Within PBEsol, RbC8 (P6/mmm) ((0001) biaxial strain, ε = +1%) (remark: doubtful) is found to have a lattice strain perpendicular to the (0001) planes of -0.915 %.